Q: What does r²SCAN give for Hf6Nb2VIn3 in Cmmm?
A: The net moment is 0.2 μB/atom.

Task: estimate the LDA (VWN) result for FeCuZn6 in P4/mmm (remark: not the ground state).
Answer: net moment 0.2 μB/atom

Q: What does HSE06 give for paramontroseite VO2 in Pnma (+2.4% biaxial strain in the (010) plane)?
A: The net moment is 0.3 μB/atom.

Task: estimate the PBEsol+SOC result for CdI2-type MnO2.
Answer: net moment 1.0 μB/atom

Task: estimate the LDA+U result for Zn5NiV4O16 in C2/m.
Answer: net moment 0.1 μB/atom

Task: estimate the HSEsol result for scheelite GdVO4.
Answer: net moment 1.2 μB/atom

Q: What does HSE12s give for CrCoNi3 in Cm?
A: The net moment is 1.9 μB/atom.

Task: estimate the OFR2 result for L12 MnPt3 in Pm-3m (-1% biaxial strain in the (111) plane).
Answer: net moment 1.1 μB/atom
Experimentally, unstrained MnPt3 (Cu3Au type, Pm-3m) has a saturation moment per atom of 1.01 μB (0 K, ordered state).

Task: estimate the r²SCAN+rVV10 result for AgMnAlTe3 in Cm (remark: not the ground state).
Answer: net moment 0.8 μB/atom

Q: What does r²SCAN give for GdCo2Si2 in I4/mmm?
A: The net moment is 0.0 μB/atom.

Q: What does r²SCAN give for FeIr3 in P4/mmm (+3.6% biaxial strain in the (110) plane)?
A: The net moment is 0.0 μB/atom.

Q: What does LDA give for MnCoPtNi in Pmmm (-1.5% biaxial strain in the (001) plane)?
A: The net moment is 1.2 μB/atom.